DFT results

compound, symmetry, system, theory, remark, result
fragmentation of gaseous GeF3(NH2) into GeF3 and NH2⁻ upon electron capture, -, -, ωB97M-V//ωB97X-D3(BJ), not checked against measurements, thermochemical threshold at 0 K 3.15 eV
reaction [Hf(OH)4(H2O)2] + HNO2 ⇌ [Hf(NO2)(OH)3(H2O)3] in aqueous solution, -, "ligand, in any protonation state: nitrite", PBE0-D3(BJ)/SMD//B3LYP-D4 with 12 explicit outer waters, "not checked against measurements, and ωB97M-V/SMD's mean absolute error on binding constants is 1.8 log units", decadic logarithm of Keq at 25 °C 0.1
bulk MgF2, P42/mnm, etch reaction MgF2(s) + 2 HCOOH(g) → Mg(HCOO)2(g) + 2 HF(g), rev-vdW-DF2//r2SCAN+rVV10, only r2SCAN+rVV10 has a lab check's verdict, overall reaction energy per atom removed 3.10 eV
the gas-phase reaction Si(iPr)Cl3 → SiHCl3 + propene, -, -, transition-state theory on ωB97M-V//PBE0-D3(BJ), not checked against measurements, "common logarithm of the unimolecular rate coefficient in the high-pressure limit (s⁻¹), 200 °C -25.0; common logarithm of the unimolecular rate coefficient in the high-pressure limit (s⁻¹), 300 °C -18.4; common logarithm of the unimolecular rate coefficient in the high-pressure limit (s⁻¹), 400 °C -13.7"
F_i at the fcc Cu asymmetric Σ75 (3 -4 0)/(2 -11 10) GB (52.2° misorientation), -, "site ranked 57 of 62 from the most stable by a learned potential, 1.04 solute atoms per nm²", r2SCAN + Landauer transport, this method missed its lab check on pure metals' clean boundaries; it moved off that site as it relaxed, solute-induced increase in specific grain boundary resistance 0.059 fΩ m²; AR 0.255 fΩ m²; mean electron reflection probability 22.9 %; Landauer conductance per unit area 0.9003 ×10¹⁵ S/m²
amorphous HfO2 network, -, "one Kr atom, at one cell's bottleneck, in a ring of 6 Hf and 6 O atoms, centred 0.78 Å from the nearest atom of the undisturbed glass, closest contact Kr to O 2.44 Å", transition-state theory on r2SCAN+rVV10, not checked against measurements; a learned potential made the glass; bonds of the glass change; a lower path may be missing; uncertain by an order of magnitude or more; a real film may be far more permeable, base-10 logarithm of the gas permeability of that cell in mol/(m·s·Pa) at 25 °C in the dilute limit -121.6; base-10 logarithm of the gas permeability of that cell in mol/(m·s·Pa) at 200 °C in the dilute limit -82.1; base-10 logarithm of the gas permeability of that cell in mol/(m·s·Pa) at 400 °C in the dilute limit -62.0
gas-phase reaction Si(OMe)3(Me-amd) → Si(OMe)3 + Me-amd, -, "Me-amd: N,N'-dimethylacetamidinato", a collision-limit estimate on r2SCAN-D4//PBE0-D3(BJ), not checked against measurements, log10 of an upper bound on the high-pressure rate constant in s⁻¹ at 200 °C -22.7; log10 of an upper bound on the high-pressure rate constant in s⁻¹ at 300 °C -15.1; log10 of an upper bound on the high-pressure rate constant in s⁻¹ at 400 °C -9.8
reaction Rh(cod)* → Rh* + cod* on Rh(111), -, "cod: 1,5-cyclooctadiene", rev-vdW-DF2, this method puts whole depositions too far uphill, ΔEr (each adsorbed species calculated separately) 0.93 eV
Ag_3 cluster on the clean Ta-terminated θ-TaN(0001) surface, -, unreacted with the surface, GGA-PBEsol, "the same calculation in r2SCAN+rVV10 missed its lab check; the heaped form may be barely stable, or a saddle", energy of the heaped or upright form less the flat-lying form 1.64 eV
gaseous HfCp(OH)Cl2, -, -, ωB97X-D3(BJ), -, electric dipole moment 4.60 D
porous OSG (SiCOH) with CH3/Si = 2/3 (Si27C18O45H54 cell), -, "one HCl molecule, at one cell's bottleneck, centred 2.37 Å from the nearest atom of the undisturbed glass, closest contact H to H 2.27 Å", rev-vdW-DF2 on r2SCAN+rVV10 geometries, not checked against measurements; the glass is a bond-switching model; a lower path may be missing, energy barrier for permeation from the gas phase to the highest saddle point on the most favourable path through the glass -0.25 eV; migration barrier from the lowest-energy site to the highest saddle point on the most favorable path through the glass 0.19 eV
a-In-Ga-O (cation ratio In:Ga = 1:1), -, "O atom (neighbours Ga at 1.87 Å (which has 4 O), Ga at 1.91 Å (6 O), In at 2.06 Å (6 O)), defect-free, quenched sample 3, 1 eV broadening, energy scale calibrated to ZnO's measured peak", r2SCAN with a full core hole, such values missed their lab check; a learned potential made the glass, O K-edge absorption onset at a cross section of 0.25 Mb 532.14 eV; absorption-weighted mean photon energy ⟨E⟩ at the O K edge from 528 to 548 eV 539.07 eV; position of the 1st of 3 absorption peaks at the O K edge 535.0 eV; hν at the 2nd of 3 O K-edge absorption maxima 539.3 eV; O K-edge XANES peak position (peak 3 of 3) 542.3 eV
N(CH3)2* on Al-terminated γ-TiAl(110), -, 1.37 nm² cell, r2SCAN+rVV10//rev-vdW-DF2, "not checked against measurements; the surface itself rearranges; at best metastable in rev-vdW-DF2; may be far too high, as forms that rebuild the surface were set aside; the slab's lower magnetic state isn't used", "average formation energy per adsorbate at a coverage of 7.3 nm⁻², relative to gas-phase CH4, NH3 and H2 2.30 eV"
N on O's site in amorphous In-Ga-Zn oxide (In:Ga:Zn = 3:1:2), -, "at an O site originally bonded to In at 2.10 Å, In at 2.18 Å, In at 2.21 Å, In at 2.27 Å", r²SCAN, "a learned potential made the glass; not checked against measurements, and a related check on crystals missed; a single hole may be bound too weakly; one site in one model", Ec − ε(0/-1) 0.41 eV; ε(0/-1) − Ev 0.76 eV
ZnS, No. 216, "1/6[11-2](111) slip, in the glide set, beside an intrinsic fault, as in twinning", r²SCAN, not checked against measurements, "unstable stacking energy measured from the perfect lattice, with relaxation only perpendicular to the slip plane 781 mJ/m²; fractional slip displacement at the energy maximum, relaxed only along the plane normal 0.5; ideal shear strength (atoms relaxed only normal to the slip plane) 11.69 GPa; GSFE at full slip relative to the perfect crystal, out-of-plane relaxation only 11.6 mJ/m²"
hydroxylated α-cristobalite SiO2(101) with 4.9 single silanols per nm², -, "reaction O-Mg(C5H5)* + H2O → O-Mg(OH)* + CpH (co-reactant's ligand exchange; following O-H* + MgCp2 → O-Mg(C5H5)* + CpH; the grafted Mg is bonded to one O and one OH of the surface), 1.63 nm² cell", r2SCAN+rVV10, -, "ΔE_ZPE of the intrinsic activation barrier (adsorbed state → TS) -0.15 eV; ZPE correction to the transition state energy, referenced to the separated reactants -0.03 eV; ΔZPE_ads before reaction 0.12 eV; ΔE_ZPE of the overall reaction, from separated reactants to separated products 0.03 eV"